Relaxed structures from a DFT study of BF3 adsorbed on chlorinated rutile TiO2(110), with 2.6 terminal Cl and 2.6 bridging Cl per nm²

They can include metastable forms and reference structures, such as a clean host or a free molecule. Learned potentials proposed many of the starting structures, and made any amorphous part.

A slab (BCl6F3H12O75Ti36), relaxed in r2SCAN+rVV10 with the first 54 atoms held:
133
Lattice="10.9719 0 0 3.3121 10.4601 0 0 0 28" pbc="T T F"
H 0.694 0.504 5
H 3.074 2.247 5
H 5.455 3.991 5
H 7.835 5.734 5
H 10.216 7.477 5
H 12.597 9.221 5
H 6.2 1.511 5.433
O 2.484 1.582 5.391
O 4.865 3.325 5.391
H 8.581 3.255 5.433
H 10.962 4.998 5.433
O 7.245 5.068 5.391
H 2.371 6.741 5.433
O 9.626 6.812 5.391
H 4.751 8.485 5.433
O 12.007 8.555 5.391
H 7.132 10.228 5.433
O 3.415 10.299 5.391
O 6.676 0.872 6.001
O 9.057 2.615 6.001
O 11.438 4.358 6.001
O 2.846 6.102 6.001
O 5.227 7.845 6.001
O 7.608 9.588 6.001
Ti 0 0 7.27
Ti 5.486 0 7.27
O 9.032 0.152 7.27
O 4.321 1.591 7.27
Ti 2.381 1.743 7.27
Ti 7.867 1.743 7.27
O 11.413 1.895 7.27
O 6.701 3.335 7.27
Ti 4.761 3.487 7.27
Ti 10.247 3.487 7.27
O 2.821 3.639 7.27
O 9.082 5.078 7.27
Ti 1.656 5.23 7.27
Ti 7.142 5.23 7.27
O 5.202 5.382 7.27
O 11.463 6.821 7.27
Ti 4.037 6.973 7.27
Ti 9.523 6.973 7.27
O 7.583 7.125 7.27
O 2.871 8.565 7.27
Ti 6.417 8.717 7.27
Ti 11.903 8.717 7.27
O 9.963 8.869 7.27
O 5.252 10.308 7.27
O 6.676 0.872 8.538
O 9.057 2.615 8.538
O 11.438 4.358 8.538
O 2.846 6.102 8.538
O 5.227 7.845 8.538
O 7.608 9.588 8.538
O 0.017 0.016 9.282
O 2.395 1.747 9.307
O 4.749 3.468 9.288
O 7.153 5.231 9.27
O 9.547 6.989 9.28
O 11.907 8.723 9.284
Ti 5.895 4.328 10.429
Ti 13.097 9.602 10.403
Ti 1.278 0.921 10.509
O 4.752 1.014 10.548
Ti 9.056 2.644 10.547
O 7.129 2.761 10.521
O 9.504 4.502 10.515
O 4.796 5.958 10.548
Ti 8.37 6.138 10.47
O 11.891 6.252 10.518
O 7.166 7.691 10.549
O 3.295 7.998 10.496
Ti 7.612 9.587 10.525
O 5.683 9.737 10.527
O 8.622 0.72 10.556
Ti 6.679 0.868 10.566
O 10.99 2.456 10.559
O 2.417 4.217 10.561
Ti 11.464 4.343 10.588
Ti 2.846 6.118 10.556
Ti 10.689 7.796 10.608
Ti 5.213 7.856 10.644
O 9.564 9.445 10.558
Ti 3.589 2.622 10.724
O 2.381 1.726 11.849
O 4.798 3.5 11.825
O 7.173 5.207 11.755
O 9.535 6.955 11.796
O 11.958 8.691 11.825
O 3.324 10.396 11.825
O 9.04 2.662 12.549
O 11.44 4.401 12.496
O 2.83 6.194 12.512
O 7.579 9.608 12.493
O 6.657 0.919 12.559
O 5.146 7.903 12.558
Ti 7.15 5.239 13.513
Ti 10.969 0.111 13.618
Ti 11.746 8.761 13.644
O 9.014 0.186 13.68
Ti 7.879 1.77 13.651
O 5.242 5.413 13.742
O 7.572 7.11 13.748
O 11.392 1.912 13.787
O 6.727 3.376 13.827
O 2.837 3.639 13.83
Ti 10.368 3.628 13.849
O 9.053 5.099 13.849
Ti 3.977 6.859 13.839
Ti 6.422 8.802 13.796
O 9.925 8.887 13.778
O 5.202 10.315 13.848
O 4.315 1.638 13.871
O 11.435 6.891 13.872
Ti 8.646 10.453 13.87
Ti 2.38 1.797 14.041
Ti 4.778 3.529 14.004
Ti 12.63 5.292 13.955
Ti 9.461 6.965 14.048
O 2.841 8.604 14.263
O 11.45 4.404 15.025
O 2.889 6.055 15.023
O 7.561 9.602 14.983
Cl 6.665 0.815 15.613
Cl 9.093 2.651 15.609
Cl 5.424 7.696 15.636
F 12.036 8.996 15.693
B 13.487 8.978 15.7
F 13.968 10.322 15.764
Cl 2.252 1.712 16.232
Cl 4.892 3.736 16.203
Cl 9.397 7.025 16.245
F 2.929 8.228 16.711

A slab (BCl6F3H12O75Ti36), relaxed in r2SCAN+rVV10 with the first 54 atoms held:
133
Lattice="10.9719 0 0 3.3121 10.4601 0 0 0 28" pbc="T T F"
H 0.694 0.504 5
H 3.074 2.247 5
H 5.455 3.991 5
H 7.835 5.734 5
H 10.216 7.477 5
H 12.597 9.221 5
H 6.2 1.511 5.433
O 2.484 1.582 5.391
O 4.865 3.325 5.391
H 8.581 3.255 5.433
H 10.962 4.998 5.433
O 7.245 5.068 5.391
H 2.371 6.741 5.433
O 9.626 6.812 5.391
H 4.751 8.485 5.433
O 12.007 8.555 5.391
H 7.132 10.228 5.433
O 3.415 10.299 5.391
O 6.676 0.872 6.001
O 9.057 2.615 6.001
O 11.438 4.358 6.001
O 2.846 6.102 6.001
O 5.227 7.845 6.001
O 7.608 9.588 6.001
Ti 0 0 7.27
Ti 5.486 0 7.27
O 9.032 0.152 7.27
O 4.321 1.591 7.27
Ti 2.381 1.743 7.27
Ti 7.867 1.743 7.27
O 11.413 1.895 7.27
O 6.701 3.335 7.27
Ti 4.761 3.487 7.27
Ti 10.247 3.487 7.27
O 2.821 3.639 7.27
O 9.082 5.078 7.27
Ti 1.656 5.23 7.27
Ti 7.142 5.23 7.27
O 5.202 5.382 7.27
O 11.463 6.821 7.27
Ti 4.037 6.973 7.27
Ti 9.523 6.973 7.27
O 7.583 7.125 7.27
O 2.871 8.565 7.27
Ti 6.417 8.717 7.27
Ti 11.903 8.717 7.27
O 9.963 8.869 7.27
O 5.252 10.308 7.27
O 6.676 0.872 8.538
O 9.057 2.615 8.538
O 11.438 4.358 8.538
O 2.846 6.102 8.538
O 5.227 7.845 8.538
O 7.608 9.588 8.538
O 0.031 0.001 9.271
O 2.414 1.742 9.302
O 4.763 3.456 9.294
O 7.163 5.217 9.276
O 9.547 6.969 9.284
O 11.913 8.705 9.276
Ti 5.908 4.311 10.444
Ti 13.112 9.578 10.371
O 8.629 0.71 10.532
Ti 1.294 0.924 10.502
O 10.999 2.453 10.538
Ti 9.072 2.619 10.547
O 7.139 2.751 10.544
O 2.417 4.202 10.541
O 9.505 4.489 10.541
O 4.802 5.947 10.526
Ti 8.364 6.114 10.485
O 11.895 6.247 10.533
O 7.182 7.688 10.529
O 3.299 7.992 10.535
O 9.566 9.437 10.543
Ti 7.61 9.586 10.528
O 5.688 9.731 10.542
Ti 6.694 0.851 10.569
O 4.765 1.008 10.571
Ti 11.465 4.344 10.594
Ti 2.856 6.097 10.553
Ti 5.237 7.831 10.65
Ti 10.669 7.781 10.605
Ti 3.6 2.62 10.729
O 2.385 1.723 11.848
O 4.802 3.5 11.835
O 7.168 5.218 11.774
O 9.531 6.96 11.81
O 11.922 8.719 11.804
O 3.308 10.449 11.785
O 11.463 4.363 12.504
O 2.857 6.087 12.496
O 5.24 7.838 12.542
O 7.611 9.566 12.509
O 6.711 0.874 12.577
O 9.068 2.593 12.566
Ti 7.165 5.226 13.545
Ti 11.895 8.713 13.606
Ti 3.33 10.447 13.563
Ti 7.891 1.755 13.68
O 11.413 1.863 13.834
O 6.754 3.344 13.844
O 9.082 5.075 13.843
O 5.266 5.396 13.792
Ti 3.943 6.893 13.797
O 7.581 7.084 13.842
O 2.873 8.57 13.812
Ti 6.476 8.736 13.821
O 9.993 8.858 13.841
O 5.221 10.275 13.827
O 9.047 0.138 13.852
O 4.35 1.6 13.876
O 2.859 3.6 13.87
Ti 10.403 3.58 13.857
O 11.474 6.858 13.877
Ti 8.688 10.398 13.877
Ti 2.378 1.729 14.048
Ti 4.788 3.508 14.027
Ti 1.699 5.23 13.966
Ti 9.536 6.961 14.067
O 11.477 4.366 15.036
O 2.875 6.104 15.018
O 7.59 9.561 14.999
Cl 6.683 0.782 15.662
Cl 9.106 2.65 15.652
Cl 5.238 7.817 15.667
F 12.17 8.853 16.012
F 13.967 10.259 16.069
Cl 4.909 3.698 16.233
Cl 2.298 1.625 16.251
Cl 9.473 6.96 16.277
B 12.89 9.767 16.66
F 12.566 10.124 17.86

A slab (BCl6F3H12O75Ti36), relaxed in r2SCAN+rVV10 with the first 54 atoms held:
133
Lattice="10.9719 0 0 3.3121 10.4601 0 0 0 28" pbc="T T F"
H 0.694 0.504 5
H 3.074 2.247 5
H 5.455 3.991 5
H 7.835 5.734 5
H 10.216 7.477 5
H 12.597 9.221 5
H 6.2 1.511 5.433
O 2.484 1.582 5.391
O 4.865 3.325 5.391
H 8.581 3.255 5.433
H 10.962 4.998 5.433
O 7.245 5.068 5.391
H 2.371 6.741 5.433
O 9.626 6.812 5.391
H 4.751 8.485 5.433
O 12.007 8.555 5.391
H 7.132 10.228 5.433
O 3.415 10.299 5.391
O 6.676 0.872 6.001
O 9.057 2.615 6.001
O 11.438 4.358 6.001
O 2.846 6.102 6.001
O 5.227 7.845 6.001
O 7.608 9.588 6.001
Ti 0 0 7.27
Ti 5.486 0 7.27
O 9.032 0.152 7.27
O 4.321 1.591 7.27
Ti 2.381 1.743 7.27
Ti 7.867 1.743 7.27
O 11.413 1.895 7.27
O 6.701 3.335 7.27
Ti 4.761 3.487 7.27
Ti 10.247 3.487 7.27
O 2.821 3.639 7.27
O 9.082 5.078 7.27
Ti 1.656 5.23 7.27
Ti 7.142 5.23 7.27
O 5.202 5.382 7.27
O 11.463 6.821 7.27
Ti 4.037 6.973 7.27
Ti 9.523 6.973 7.27
O 7.583 7.125 7.27
O 2.871 8.565 7.27
Ti 6.417 8.717 7.27
Ti 11.903 8.717 7.27
O 9.963 8.869 7.27
O 5.252 10.308 7.27
O 6.676 0.872 8.538
O 9.057 2.615 8.538
O 11.438 4.358 8.538
O 2.846 6.102 8.538
O 5.227 7.845 8.538
O 7.608 9.588 8.538
O 0.032 0.004 9.284
O 2.393 1.729 9.302
O 4.769 3.46 9.286
O 7.166 5.22 9.28
O 9.545 6.969 9.28
O 11.925 8.715 9.286
Ti 13.121 9.584 10.422
O 8.627 0.711 10.535
Ti 1.252 0.899 10.487
O 7.137 2.755 10.541
O 2.415 4.199 10.536
Ti 5.932 4.327 10.46
O 9.501 4.489 10.539
O 4.802 5.943 10.522
Ti 8.368 6.134 10.501
O 11.898 6.251 10.525
O 7.18 7.685 10.529
O 3.3 7.992 10.534
O 9.57 9.44 10.536
Ti 7.604 9.599 10.537
Ti 6.7 0.84 10.58
O 4.759 1.01 10.56
O 11.001 2.452 10.552
Ti 9.061 2.63 10.551
Ti 3.636 2.653 10.648
Ti 11.461 4.343 10.6
Ti 2.852 6.103 10.567
Ti 10.678 7.784 10.574
O 5.686 9.734 10.554
Ti 5.238 7.823 10.655
O 2.4 1.734 11.84
O 4.793 3.494 11.811
O 7.162 5.215 11.782
O 9.541 6.965 11.799
O 11.925 8.718 11.807
O 14.273 10.441 11.83
O 11.452 4.389 12.497
O 2.854 6.103 12.499
O 5.229 7.814 12.539
O 7.634 9.555 12.5
O 6.708 0.873 12.577
O 9.047 2.595 12.565
Ti 7.168 5.226 13.559
Ti 11.894 8.732 13.595
Ti 7.894 1.749 13.696
Ti 2.415 1.767 13.741
O 5.256 10.275 13.736
Ti 3.347 10.449 13.676
O 11.429 1.895 13.762
O 2.848 3.601 13.838
O 9.078 5.082 13.84
O 5.259 5.376 13.828
Ti 3.94 6.897 13.835
O 7.586 7.078 13.833
Ti 6.464 8.748 13.804
O 9.994 8.86 13.848
O 9.04 0.132 13.886
O 4.337 1.595 13.858
O 6.728 3.342 13.868
Ti 10.403 3.564 13.862
O 11.48 6.871 13.898
O 2.851 8.572 13.888
Ti 8.701 10.383 13.898
Ti 1.674 5.257 13.962
Ti 4.795 3.512 14.076
Ti 9.527 6.958 14.084
O 11.477 4.36 15.03
O 2.877 6.076 15.026
O 7.576 9.56 14.995
Cl 9.071 2.675 15.618
Cl 5.262 7.793 15.636
Cl 6.672 0.777 15.662
F 2.216 1.539 15.737
F 0.307 0.182 15.796
Cl 4.768 3.595 16.27
Cl 9.479 6.974 16.283
B 1.191 0.96 16.673
F 11.486 1.985 17.198
Cl 5.358 10.351 17.84
